| Crystal | Case | Method | Remark | Result |
|---|---|---|---|---|
| the gas-phase oxidative addition IrH(PF3)3 + HI → IrH2I(PF3)3 | - | collision theory for hard spheres 5 Å across | not checked against measurements; no saddle was found, and the real rate may be far lower; one step's saddle wasn't found in DFT; may be far slower at low pressure | upper-bound log₁₀[k_∞(100 °C)/(cm³ molec⁻¹ s⁻¹)] -9.7; upper-bound log₁₀[k_∞(200 °C)/(cm³ molec⁻¹ s⁻¹)] -9.6; upper-bound log₁₀[k_∞(300 °C)/(cm³ molec⁻¹ s⁻¹)] -9.6; upper-bound log₁₀[k_∞(400 °C)/(cm³ molec⁻¹ s⁻¹)] -9.5 |
| the gas-phase insertion ScCp2Cl + SiF2 → Sc(SiClF2)Cp2 | - | collision-limit rate theory on PW6B95-D3(BJ)//ωB97X-D3(BJ) | the same calculation in ωB97M-V missed its lab check on rates; no saddle was found, and the real rate may be far lower; may be far slower at low pressure; the bond is only partly broken in the product | upper-bound log₁₀[k_∞(100 °C)/(cm³ molec⁻¹ s⁻¹)] -9.5; upper-bound log₁₀[k_∞(200 °C)/(cm³ molec⁻¹ s⁻¹)] -9.5; upper-bound log₁₀[k_∞(300 °C)/(cm³ molec⁻¹ s⁻¹)] -9.4; upper-bound log₁₀[k_∞(400 °C)/(cm³ molec⁻¹ s⁻¹)] -9.4 |
| gas-phase ligand exchange between Sn(C₂H₅)Cl and Zn(C₂H₅)₂ to form Sn(C₂H₅)₂ and Zn(C₂H₅)Cl | - | collision-limit rate theory on PW6B95-D3(BJ)//ωB97X-D3(BJ) | not checked against measurements; no saddle was found, and the real rate may be far lower | upper-bound log₁₀[k_∞(100 °C)/(cm³ molec⁻¹ s⁻¹)] -10.6; upper-bound log₁₀[k_∞(200 °C)/(cm³ molec⁻¹ s⁻¹)] -10.5; upper-bound log₁₀[k_∞(300 °C)/(cm³ molec⁻¹ s⁻¹)] -10.5; upper-bound log₁₀[k_∞(400 °C)/(cm³ molec⁻¹ s⁻¹)] -10.4 |
| gas-phase oxidative addition Ir(EtCp)(CO) + SiH4 → IrH(EtCp)(SiH3)(CO) | - | collision theory for hard spheres 5 Å across | not checked against measurements; no saddle was found, and the real rate may be far lower; needs a change of spin, so may be far slower; another path, which needs no crossing of spins, may set the rate; may be far slower at low pressure | common logarithm of an upper bound on the second-order rate constant in cm³/molecule/s (100 °C, singlet reaction path, infinite-pressure limit) -9.4; common logarithm of an upper bound on the second-order rate constant in cm³/molecule/s (200 °C, singlet reaction path, infinite-pressure limit) -9.3; common logarithm of an upper bound on the second-order rate constant in cm³/molecule/s (300 °C, singlet reaction path, infinite-pressure limit) -9.3; common logarithm of an upper bound on the second-order rate constant in cm³/molecule/s (400 °C, singlet reaction path, infinite-pressure limit) -9.3 |
| gas-phase oxidative addition Rh(EtCp) + HBr → RhH(EtCp)Br | - | collision theory for hard spheres 5 Å across | not checked against measurements; no saddle was found, and the real rate may be far lower; one step's saddle wasn't found in DFT; needs a change of spin, so may be far slower; may be far slower at low pressure | common logarithm of an upper bound on the second-order rate constant in cm³/molecule/s (100 °C, singlet reaction path, infinite-pressure limit) -9.5; common logarithm of an upper bound on the second-order rate constant in cm³/molecule/s (200 °C, singlet reaction path, infinite-pressure limit) -9.5; common logarithm of an upper bound on the second-order rate constant in cm³/molecule/s (300 °C, singlet reaction path, infinite-pressure limit) -9.4; common logarithm of an upper bound on the second-order rate constant in cm³/molecule/s (400 °C, singlet reaction path, infinite-pressure limit) -9.4 |
| gas-phase protolysis Cu(acac)2 + CH3CH(CH3)OH → Cu(CH3CH(CH3)O)(acac) + Hacac | Hacac: acetylacetone (enol), acac: acetylacetonate | collision-limit rate theory on ωB97M-V//ωB97X-D3(BJ) | this method missed its lab check on rates; no saddle was found, and the real rate may be far lower | upper-bound log₁₀[k_∞(100 °C)/(cm³ molec⁻¹ s⁻¹)] -22.2; upper-bound log₁₀[k_∞(200 °C)/(cm³ molec⁻¹ s⁻¹)] -19.3; upper-bound log₁₀[k_∞(300 °C)/(cm³ molec⁻¹ s⁻¹)] -17.4; upper-bound log₁₀[k_∞(400 °C)/(cm³ molec⁻¹ s⁻¹)] -16.0 |
| gas-phase insertion reaction of SiHCl with NbCl₅ giving Nb(SiHCl₂)Cl₄ | - | collision theory for hard spheres 5 Å across | not checked against measurements; no saddle was found, and the real rate may be far lower; may be far slower at low pressure | upper-bound log₁₀[k_∞(100 °C)/(cm³ molec⁻¹ s⁻¹)] -9.5; upper-bound log₁₀[k_∞(200 °C)/(cm³ molec⁻¹ s⁻¹)] -9.5; upper-bound log₁₀[k_∞(300 °C)/(cm³ molec⁻¹ s⁻¹)] -9.4; upper-bound log₁₀[k_∞(400 °C)/(cm³ molec⁻¹ s⁻¹)] -9.4 |
| gas-phase ligand exchange between RhCl(CO)₂ and BBr₃ to form RhBr(CO)₂ and BBr₂Cl | - | collision theory for hard spheres 5 Å across | not checked against measurements; no saddle was found, and the real rate may be far lower | upper-bound log₁₀[k_∞(100 °C)/(cm³ molec⁻¹ s⁻¹)] -9.7; upper-bound log₁₀[k_∞(200 °C)/(cm³ molec⁻¹ s⁻¹)] -9.6; upper-bound log₁₀[k_∞(300 °C)/(cm³ molec⁻¹ s⁻¹)] -9.6; upper-bound log₁₀[k_∞(400 °C)/(cm³ molec⁻¹ s⁻¹)] -9.5 |
| gas-phase ligand exchange between ScHCl₂ and BH₃ to form ScH₂Cl and BH₂Cl | - | collision-limit rate theory on CCSD(T)//ωB97X-D3(BJ) | not checked against measurements; no saddle was found, and the real rate may be far lower; the pair may be trapped as a complex | upper-bound log₁₀[k_∞(100 °C)/(cm³ molec⁻¹ s⁻¹)] -27.5; upper-bound log₁₀[k_∞(200 °C)/(cm³ molec⁻¹ s⁻¹)] -23.5; upper-bound log₁₀[k_∞(300 °C)/(cm³ molec⁻¹ s⁻¹)] -20.8; upper-bound log₁₀[k_∞(400 °C)/(cm³ molec⁻¹ s⁻¹)] -19.0 |
| gas-phase ligand exchange between BHCl₂ and AlH₃ to form BH₂Cl and AlH₂Cl | - | collision theory for hard spheres 5 Å across | not checked against measurements; no saddle was found, and the real rate may be far lower; the pair may be trapped as a complex | upper-bound log₁₀[k_∞(100 °C)/(cm³ molec⁻¹ s⁻¹)] -9.3; upper-bound log₁₀[k_∞(200 °C)/(cm³ molec⁻¹ s⁻¹)] -9.3; upper-bound log₁₀[k_∞(300 °C)/(cm³ molec⁻¹ s⁻¹)] -9.2; upper-bound log₁₀[k_∞(400 °C)/(cm³ molec⁻¹ s⁻¹)] -9.2 |
| gas-phase CoCl₂ + (CH₃)₃CNH₂ ⟶ Co((CH₃)₃CNH)Cl + HCl | - | collision-limit rate theory on PW6B95-D3(BJ)//ωB97X-D3(BJ) | the same calculation in ωB97M-V missed its lab check on rates; no saddle was found, and the real rate may be far lower; the pair may be trapped as a complex | upper-bound log₁₀[k_∞(100 °C)/(cm³ molec⁻¹ s⁻¹)] -20.4; upper-bound log₁₀[k_∞(200 °C)/(cm³ molec⁻¹ s⁻¹)] -18.1; upper-bound log₁₀[k_∞(300 °C)/(cm³ molec⁻¹ s⁻¹)] -16.6; upper-bound log₁₀[k_∞(400 °C)/(cm³ molec⁻¹ s⁻¹)] -15.6 |
| gas-phase ligand exchange ScCp2Cl + Al(CH3)3 → Sc(CH3)CpCl + Al(CH3)2Cp | - | collision-limit rate theory on r2SCAN-D4//ωB97X-D3(BJ) | not checked against measurements; no saddle was found, and the real rate may be far lower | upper-bound log₁₀[k_∞(100 °C)/(cm³ molec⁻¹ s⁻¹)] -28.6; upper-bound log₁₀[k_∞(200 °C)/(cm³ molec⁻¹ s⁻¹)] -24.3; upper-bound log₁₀[k_∞(300 °C)/(cm³ molec⁻¹ s⁻¹)] -21.5; upper-bound log₁₀[k_∞(400 °C)/(cm³ molec⁻¹ s⁻¹)] -19.5 |
| gas-phase ligand exchange between ZrH₃Cl and BH₃ to form ZrH₄ and BH₂Cl | - | collision-limit rate theory on PBE0-D3(BJ)//ωB97X-D3(BJ) | not checked against measurements; no saddle was found, and the real rate may be far lower; the pair may be trapped as a complex | upper-bound log₁₀[k_∞(100 °C)/(cm³ molec⁻¹ s⁻¹)] -26.6; upper-bound log₁₀[k_∞(200 °C)/(cm³ molec⁻¹ s⁻¹)] -22.9; upper-bound log₁₀[k_∞(300 °C)/(cm³ molec⁻¹ s⁻¹)] -20.5; upper-bound log₁₀[k_∞(400 °C)/(cm³ molec⁻¹ s⁻¹)] -18.8 |
| gas-phase ligand exchange between Sc(CH₃)₂Br and Al(CH₃)₃ to form Sc(CH₃)₃ and Al(CH₃)₂Br | - | collision-limit rate theory on CCSD(T)//ωB97X-D3(BJ) | not checked against measurements; no saddle was found, and the real rate may be far lower; the pair may be trapped as a complex | upper-bound log₁₀[k_∞(100 °C)/(cm³ molec⁻¹ s⁻¹)] -18.5; upper-bound log₁₀[k_∞(200 °C)/(cm³ molec⁻¹ s⁻¹)] -16.4; upper-bound log₁₀[k_∞(300 °C)/(cm³ molec⁻¹ s⁻¹)] -15.0; upper-bound log₁₀[k_∞(400 °C)/(cm³ molec⁻¹ s⁻¹)] -14.0 |
| homogeneous gas-phase protolytic reaction between AlHF₂ and H₂ producing AlH₂F and HF | - | collision-limit rate theory on ωB97M-V//ωB97X-D3(BJ) | this method missed its lab check on rates; no saddle was found, and the real rate may be far lower | upper-bound log₁₀[k_∞(100 °C)/(cm³ molec⁻¹ s⁻¹)] -32.5; upper-bound log₁₀[k_∞(200 °C)/(cm³ molec⁻¹ s⁻¹)] -27.3; upper-bound log₁₀[k_∞(300 °C)/(cm³ molec⁻¹ s⁻¹)] -24.0; upper-bound log₁₀[k_∞(400 °C)/(cm³ molec⁻¹ s⁻¹)] -21.6 |
| reaction YCl₃(g) + SiH₃N(CH₃)₂(g) → Y(N(CH₃)₂)Cl₂(g) + SiH₃Cl(g) (ligand exchange) | - | collision-limit rate theory on PW6B95-D3(BJ)//ωB97X-D3(BJ) | not checked against measurements; no saddle was found, and the real rate may be far lower; the pair may be trapped as a complex | upper-bound log₁₀[k_∞(100 °C)/(cm³ molec⁻¹ s⁻¹)] -18.9; upper-bound log₁₀[k_∞(200 °C)/(cm³ molec⁻¹ s⁻¹)] -17.0; upper-bound log₁₀[k_∞(300 °C)/(cm³ molec⁻¹ s⁻¹)] -15.7; upper-bound log₁₀[k_∞(400 °C)/(cm³ molec⁻¹ s⁻¹)] -14.8 |